DFT results

At the hybrid DFT (HSE06) level, RbBrF [I4/mmm, #139] shows a V/N of 28 Å³ per atom.

At the DFT (PBEsol) level, VTi2WC4 [C2/m, #12] shows a V/N of 10 Å³ per atom.